Computed values

ordered Hf1.5Ti1.5Ru2Ir (P4/mmm, No. 123); r2SCAN-L; density of states within about 0.4 eV of the Fermi level 0.725 states/eV per atom